## Mo₂SSe₃ (P3m1)
LDA results
harmonic average of the effective mass of holes over crystal directions: 0.934 m_0

## ScInN₂ (P3m1), superlattice with a 4 + 4 repeat
r²SCAN results
harmonic average of the effective mass of holes over crystal directions: 0.993 m_0

## B₂PSb (R3m)
revPBE results
harmonic average of the effective mass of holes over crystal directions: 0.257 m_0

## Al2AsP (P3m1), 1 + 1 superlattice
LDA results
harmonic average of the effective mass of holes over crystal directions: 0.319 m_0

## BaSrCa2N2Cl2 (R3m), 1 + 1 superlattice
r²SCAN+rVV10 results
remark: doubtful
harmonic average of the effective mass of holes over crystal directions: 4.118 m_0

## Sc₄AlGaN₆ (P4/mmm), superlattice with a 1 + 1 repeat
GGA-PBEsol results
remark: doubtful: the gap is so narrow that the bands may be inverted
harmonic average of the effective mass of holes over crystal directions: 0.333 m_0

## indium(I) bromide (Cmcm)
GGA-PBE results
harmonic average of the effective mass of holes over crystal directions: 0.248 m_0

## KTlTeCl₆ (F4̄3m), superlattice with a 1 + 1 repeat
r²SCAN results
harmonic average of the effective mass of holes over crystal directions: 2.268 m_0

## half-Heusler TiPtGe (F4̄3m)
LDA results
harmonic average of the effective mass of holes over crystal directions: 0.633 m_0

## Hf₂GeSiO₈ (I4̄)
r²SCAN results
remark: doubtful
harmonic average of the effective mass of holes over crystal directions: 1.477 m_0

## PbFCl-type BaFBr
GGA-PBE results
harmonic average of the effective mass of holes over crystal directions: 1.086 m_0

## LaScTaNbO₈ (I4̄), superlattice with a 1 + 1 repeat
GGA-PBEsol results
harmonic average of the effective mass of holes over crystal directions: 1.685 m_0

## CdHgZn₂S₂Se₂ (P3m1), superlattice with a 1 + 1 repeat
GGA-PBEsol results
harmonic average of the effective mass of holes over crystal directions: 0.199 m_0
VRH shear modulus G: 21.03 GPa
isotropic Young's modulus in the Voigt–Reuss–Hill (VRH) scheme: 56.70 GPa
stiffness matrix element C11: 89.49 GPa
stiffness matrix element C12: 49.46 GPa
stiffness matrix element C13: 42.43 GPa

## Bi₂ScAlO₆ (R3), superlattice with a 1 + 1 repeat
GGA-PBE results
remark: doubtful
harmonic average of the effective mass of holes over crystal directions: 2.050 m_0

## In2GaAlO6 (R3)
vdW-DF-cx results
harmonic average of the effective mass of holes over crystal directions: 1.730 m_0

## BaSrMn₂O₆ (P3̄m1), superlattice with a 2 + 2 repeat
r²SCAN results
remark: not the ground state; doubtful
harmonic average of the effective mass of holes over crystal directions: 3.122 m_0

## Sn₂Ge₂TeSSe₂ (Pm), superlattice with a 2 + 2 repeat
rev-vdW-DF2 results
remark: doubtful: the gap is so narrow that the bands may be inverted
harmonic average of the effective mass of holes over crystal directions: 0.306 m_0

## ScGaAlBP₄ (P1), superlattice with a 2 + 2 repeat
GGA-PBE results
harmonic average of the effective mass of holes over crystal directions: 0.753 m_0

## Ti2Pt2SiGe (P-4m2), 1 + 1 superlattice
LDA results
harmonic average of the effective mass of holes over crystal directions: 0.704 m_0

## Pb₂HfZrO₆ (P4mm), superlattice with a 2 + 2 repeat
GGA-PBE results
harmonic average of the effective mass of holes over crystal directions: 0.568 m_0

## InAl₃As₂P₂ (Amm2), superlattice with a 3 + 3 repeat
GGA-PBEsol results
harmonic average of the effective mass of holes over crystal directions: 0.257 m_0

## CsSnBrCl₂ perovskite (P4/mmm)
LAK results
harmonic average of the effective mass of holes over crystal directions: 0.084 m_0

## arsenic sulfoiodide (Pnma)
PBE+D3(BJ) results
harmonic average of the effective mass of holes over crystal directions: 0.508 m_0

## In₄AlGaN₆ (Pc), superlattice with a 2 + 2 repeat
PBE+D3 results
remark: doubtful: the gap is so narrow that the bands may be inverted
harmonic average of the effective mass of holes over crystal directions: 0.103 m_0